compound & symmetry & system & theory & remark & γ$_{surf}$ [J/m2] & observed \\
\hline
bcc iron(001) & - & 7.1 Å film & DFT (r2SCAN) & doubtful: it includes the strain energy of another functional's geometry & 2.34 & Fe (δ, Im-3m): mean surface energy = 1.91 J/m² (at melting point, in argon, zero creep) \\
SrGe$_2$ (strontium digermanide) & P-3m1, trigonal & (11-20)-oriented surface, 10.3 Å film & RPBE+D3 & doubtful: it includes the strain energy of another functional's geometry & 0.69 & - \\
Pb3SeTe2 & I4/mmm & (110) surface, 6.3 Å film & AM05 & doubtful: it includes the strain energy of another functional's geometry & 0.14 & - \\
L10 AuNi(110) & - & 4.2 Å film & DFT (PBE) & - & 1.27 & - \\